{"formula": "CrB-type scandium monosilicide(010)", "sg": "Cmcm", "case": "terminated by Sc over Si", "xc": "r²SCAN", "E_surf [J/m2]": 1.2}